First-principles data

Ag2PbHgBr6 (silver lead mercury bromide) [No. 146] / r²SCAN+rVV10 / field gradient Vzz (Pb): 4.42 ×10²¹ V/m² / field gradient's asymmetry (Pb): 0.00
C4H4AgF4N2NbO [No. 64] / r²SCAN+rVV10 / field gradient Vzz (O): 1.51 ×10²¹ V/m² / field gradient's asymmetry (O): 0.59 / quadrupole coupling size (O): 0.936 MHz / highest NQR line (O): 0.265 MHz / field gradient Vzz (N): -7.60 ×10²¹ V/m² / field gradient's asymmetry (N): 0.49
molybdic anhydride (MoO3) [No. 176] / r²SCAN / field gradient Vzz (Mo): 5.34 ×10²¹ V/m² / field gradient's asymmetry (Mo): 0.94 / quadrupole coupling size (Mo): 2.84 MHz / highest NQR line (Mo): 0.759 MHz
cobalt distannide (CoSn2) [No. 12] / r²SCAN / field gradient Vzz (Co): -1.41 ×10²¹ V/m² / field gradient's asymmetry (Co): 0.05 / quadrupole coupling size (Co): 14.4 MHz / highest NQR line (Co): 3.08 MHz